Computed values

Mo(HBr)(NH)Br* → Mo(NH)Br* + HBr* on the Mo/N-terminated β-Mo2N(001) surface was studied in r²SCAN+rVV10//rev-vdW-DF2 (remark: this method puts whole depositions too far uphill; the program warned about an electronic state), where its reaction energy (each species adsorbed separately) equals -0.17 eV.
the reaction Ru(cyclo[CCHCHCHCHCH])(chd)* → Ru(chd)* + cyclo[CCHCHCHCHCH]* on Al/Ru-terminated RuAl(110) (chd: 1,3-cyclohexadiene) was studied in optB88-vdW//rev-vdW-DF2 (remark: this method puts whole depositions too far uphill; an adsorbate's ring lies on the surface, and has nearly left its metal), where its reaction energy (each species adsorbed separately) equals 0.45 eV.
the reaction SiI* + H* → HI* + Si* on Co/Si-terminated CoSi2(110) was studied in RPBE//rev-vdW-DF2 (remark: not checked against measurements), where its reaction energy (each species adsorbed separately) equals 1.38 eV.
the bond-breaking step that turns adsorbed HCO into adsorbed CO plus hydrogen adatom on Si/Ti-terminated Ti5Si3(0001) was studied in r²SCAN+rVV10//rev-vdW-DF2 (remark: not checked against measurements; run without spin, with rev-vdW-DF2's change with spin added; the program warned about an electronic state), where its reaction energy (each species adsorbed separately) equals -0.57 eV.